DFT results

formula  space group  case  method  result  measured
Ba3Hf3O6(BO3)2  P-62m  -  DFT-r2SCAN  net spin moment 0.00 μB per atom  -
Sc4TaC4Br  P6_3/mmc  -  DFT-r2SCAN  formation enthalpy -0.93 eV per atom  -
ordered In0.2Al0.8P  Cmc2_1  (530) facet  DFT-r2SCAN  surface energy σ 0.88 J m⁻²  -
InNHF  P2_1  (100) facet  r²SCAN+rVV10  ionization energy (IE) calculated with a semilocal XC functional 6.93 eV; depth of the conduction band minimum below the vacuum level in semilocal DFT 5.09 eV  -
Ni9SiTe2  P4mm  (001) facet  DFT-r2SCAN  surface energy σ 0.07 J m⁻²  -
thallium tungsten oxide (TlW2O6)  Cmmm  -  DFT-r2SCAN  formation enthalpy -2.06 eV per atom  -
zinc molybdate  Cmcm  -  DFT-r2SCAN  D_calc 4.78 g/cm3; decomposition energy ΔE_d (compound minus competing phases) 16 meV/atom; E_coh 5.04 eV per atom  ZnMoO4 (P-1): density 4.34 g/cm³
intermetallic Mg2IrCu3  R-3m  (10-11) facet  DFT-r2SCAN  CH4 adsorption energy ΔE_ads in the molecular state from r2SCAN -0.12 eV  -